Calculated properties

r2SCAN gives interstitial Ga in cubic Y2O3 in Ia-3 (in the lowest form on its migration path) (remark: a rival form or path lies close; not checked against measurements) a lowest principal value of the force dipole tensor at defect charge q = +1, Fermi level at the top of the valence band (positive when it dilates the crystal) of 6.1 eV, a P2 (principal elastic dipole components ordered P1 ≤ P2 ≤ P3, positive = expansive), q = +1, EF = E_VBM of 6.1 eV and a largest principal value of the elastic dipole tensor in charge state +1 with the Fermi level at the VBM (positive for lattice expansion) of 17.5 eV. RPBE predicts that grain-boundary diffusion of the Ir self-interstitial atom in CsCl-type IrAl along the Σ3 (111) symmetric [1-10] tilt boundary (remark: not checked against measurements) has a segregation energy referenced to the identical defect in bulk IrAl (negative values favor segregation) of -7.82 eV.